Calculated properties

| compound | space group | case | functional | remark | result |
|---|---|---|---|---|---|
| orthorhombic Hf4Ti4BiAsSb2 | Amm2 | - | optB88-vdW | - | formation enthalpy -0.4 eV/atom |
| orthorhombic TaNbNi | Fmmm | - | PBEsol | without LO-TO splitting | highest Γ-point phonon frequency 333 cm⁻¹ |
| stannite-type CuMn2InSe4 | I-42m | - | B3LYP | - | calculated bandgap 2.1 eV |
| monoclinic BaMgB2O5 | C2 | +1% biaxial strain in the (100) plane | r2SCAN+D3(BJ) | - | elastic strain energy 0.913 meV per atom; mean biaxial stress (tension positive) 1.123 GPa |
| Y2ScGaN4 | R3m | - | PET-OMAD-S (machine-learned potential) | - | formation enthalpy -1.4 eV/atom |
| tetragonal TiCu2Si | P4/mmm | - | PBEsol | - | incompressibility 159 GPa |
| SrGa2 | P63/mmc | - | PBEsol | doubtful | intraband plasma frequency ωp (E ∥ c) 1.779 eV; (ρλ)_c 76.22 10⁻¹⁶ Ω m² |
| hexagonal LaHCl2 | P6_3/mmc | - | LDA | - | atomic volume 21 Å³ per atom |
| ScAg2InO4 | P-3m1 | - | rMS-RPBEl | - | atomic volume 15 Å³ per atom |
| cubic Hf2RuPd | Fm-3m | - | HSE06 | - | frequency of the lowest Γ-point optical mode (negative values denote imaginary frequencies) 107.4 cm⁻¹ |
| hexagonal WH | P6_3/mmc | -3% biaxial strain in the (0001) plane | LAK | - | calculated bandgap 0.0 eV |
| monoclinic Si5GeS12 | C2 | - | PBEsol | - | calculated bandgap 2.6 eV |
| Sn3S2Se2Te2 | P3m1 | - | r2SCAN+rVV10+SOC | - | electronic DOS in a window of about ±0.2 eV centered on the Fermi energy 0.202 states/eV per atom |
| tetragonal ordered Cs0.5Rb0.5Cl | P4/mmm | - | HSE06+BSE | - | n_BSE(589 nm) 1.814 |
| La2GaCoO6 | R-3 | - | PBEsol | - | frequency of the lowest Γ-point optical mode (negative values denote imaginary frequencies) 56.90 cm⁻¹ |
| tetragonal HfOTe | P4/nmm | - | r2SCAN | - | atomic volume 20 Å³ per atom |
| hexagonal Y2CN2O2 | P6_3/mmc | - | PBEsol | - | atomic volume 14 Å³ per atom |
| tetragonal CsKNa2Te2 | P4mm | +2.4% biaxial strain in the (110) plane | HSE06 | - | calculated lowest direct band-gap energy E_dir 2.599 eV; elastic strain energy 3.905 meV per atom; mean biaxial stress (tension positive) 0.644 GPa |
| orthorhombic LaYInAl | Imm2 | - | r2SCAN | - | electronic DOS in a window of about ±0.4 eV centered on the Fermi energy 0.478 states/eV per atom |
| tetragonal BaNi2As2 | I4/mmm | on the lattice of BaRu2As2 | optB86b-vdW | - | electronic DOS in a window of about ±0.2 eV centered on the Fermi energy 0.783 states/eV per atom |
| K2YBiS4 | P2/m | - | HISS+SOC | doubtful | harmonic mean of the directional hole effective masses 0.621 m₀ |
| tetragonal MgHfN2 | I4_1/amd | +1.2% uniaxial strain along [100] | HSE06 | - | calculated bandgap 1.8 eV |
| ZnIn2GeO6 | P-3m1 | on the lattice of ZnGa2GeO6 | r2SCAN0 | - | calculated bandgap 2.4 eV |
| monoclinic Ta4CO | C2/m | - | HSE06 | - | atomic volume 14 Å³ per atom |
| tetragonal ordered Nb2.5Ta0.5Ir | P-4m2 | - | HSE06 | - | calculated bandgap 0.0 eV |
| ZnGeO3 ilmenite | - | - | WC | doubtful: it includes the strain energy of another functional's geometry | formation enthalpy -1.6 eV/atom |
| trigonal GaAl5N6 | P31m | - | B3LYP | - | calculated bandgap 5.7 eV |
| trigonal LaIrPoO6 | P312 | - | PBEsol | - | elastic constant C44 55.64 GPa; Poisson's ratio (Hill) 0.334; polycrystalline longitudinal sound velocity 4.919 km/s; transverse acoustic velocity vT in polycrystalline form 2.456 km/s; ΘD (elastic) 335.9 K |
| monoclinic Ca2SiSe2S2 | Cc | - | r2SCANh | doubtful: it includes the strain energy of another functional's geometry | ΔH_mix relative to Ca2SiS4 (Ama2) and Ca2SiSe4 (Ama2) -8.255 meV per atom |
| orthorhombic CsRbNiO2 | Cmcm | - | r2SCAN50 | - | calculated bandgap 7.5 eV |
| orthorhombic Ni5Al3 | Cmmm | +2% biaxial strain in the (100) plane | EAM (force field) | doubtful: it relaxed to a cell whose proportions differ from the given one's by over 8% | atomic volume 11 Å³ per atom |
| orthorhombic Ti2BC | Amm2 | - | PET-MAD-S 1.6 (machine-learned potential) | - | frequency of the lowest Γ-point optical mode (negative values denote imaginary frequencies) 307.4 cm⁻¹ |